First-principles data

DFT-PBEsol predicts that Y2S3 (Fddd) (+2% equibiaxial strain in (001)) has an electron effective mass of 0.46 m0.
DFT-PBEsol predicts that MgPb2Zn3Te6 (P3m1) has an electron effective mass of 0.43 m0.